Sc<sub>4</sub>Bi<sub>2</sub>AsSe [P2/m, No. 10] by DFT (r2SCAN) → principal EFG component V<sub>zz</sub> at the As site -1.07 ×10²¹ V/m², electric field gradient asymmetry η at the arsenic nucleus 0.42, absolute value of eQV_zz/h at the arsenic nucleus 8.03 MHz, highest pure quadrupole resonance frequency of arsenic 4.13 MHz, principal EFG component V<sub>zz</sub> at the Se site -2.67 ×10²¹ V/m², electric field gradient asymmetry η at the selenium nucleus 0.40
CaYPdGa [Amm2] by DFT (r2SCAN) → imaginary dielectric function ε<sub>2</sub> (interband only) at 0.5 eV 61, imaginary dielectric function ε<sub>2</sub> (interband only) at 0.75 eV 47, imaginary dielectric function ε<sub>2</sub> (interband only) at 1 eV 41, imaginary dielectric function ε<sub>2</sub> (interband only) at 1.25 eV 30, imaginary dielectric function ε<sub>2</sub> (interband only) at 1.5 eV 18, imaginary dielectric function ε<sub>2</sub> (interband only) at 2 eV 12
Fe3Co [Cmcm] by DFT (r2SCAN) → imaginary dielectric function ε<sub>2</sub> (interband only) at 0.5 eV 36, imaginary dielectric function ε<sub>2</sub> (interband only) at 0.75 eV 28, imaginary dielectric function ε<sub>2</sub> (interband only) at 1 eV 25, imaginary dielectric function ε<sub>2</sub> (interband only) at 1.25 eV 24, imaginary dielectric function ε<sub>2</sub> (interband only) at 1.5 eV 21, imaginary dielectric function ε<sub>2</sub> (interband only) at 2 eV 19
Na<sub>4</sub>P<sub>2</sub>Se<sub>6</sub> [Cmce, No. 64] by r2SCAN+rVV10 → effective mass of electrons 0.45 m_0
ScWCr4 [F-43m] by DFT (r2SCAN) → principal EFG component V<sub>zz</sub> at the Sc site 0.00 ×10²¹ V/m², principal EFG component V<sub>zz</sub> at the W site 0.00 ×10²¹ V/m², principal EFG component V<sub>zz</sub> at the Cr site -2.13 ×10²¹ V/m², electric field gradient asymmetry η at the chromium nucleus 0.00, absolute value of eQV_zz/h at the chromium nucleus 7.72 MHz, highest pure quadrupole resonance frequency of chromium 3.86 MHz
Ba<sub>8</sub>In<sub>2</sub>P [C2/m, No. 12] by DFT (r2SCAN) → electronic DOS at the Fermi energy 0.31 per eV per atom
BaMo(PO<sub>4</sub>)<sub>2</sub> [P-3, No. 147] by r2SCAN+U → effective mass of electrons 9.30 m_0
La2MgNi2 [Cmmm] by DFT (r2SCAN) → average QTAIM atomic volume of La 25.2 Å³, average QTAIM atomic volume of Mg 23.7 Å³, average QTAIM atomic volume of Ni 21.9 Å³
K3Fe(PO4)2 [P-3m1] by r2SCAN+U → m* of holes parallel to the (001) plane 4.5 m_0, hole mass parallel to the c-axis 2.6 m_0
Mg<sub>2</sub>Fe<sub>3</sub>Ge [P6<sub>3</sub>/mmc, No. 194] by DFT (r2SCAN) → average volume per atom 15.0 Å³/atom
Mg<sub>12</sub>In<sub>3</sub>Sn [P4/mmm, No. 123] by DFT (r2SCAN) → average volume per atom 22.2 Å³/atom
Rb2CuAuF8 [Immm] by DFT (r2SCAN) → distance between the nearest copper and fluorine atoms 1.75 Å, distance between the nearest gold and fluorine atoms 1.93 Å, distance between the nearest rubidium and fluorine atoms 2.74 Å